Computed values

formula & space group & case & functional & result \\
\hline
monoclinic NiPtZr₂Si₄ & Pm, #6 & - & DFT-LDA & average volume per atom 15.6 Å³ per atom \\
tetragonal FeSb₂ & I4/mcm, #140 & ε_[001] = -0.5%, uniaxial & MACE-MPA-0 (machine-learned potential) & energy relative to the unstrained structure 0.162 meV per atom; tension-positive uniaxial stress -0.505 GPa \\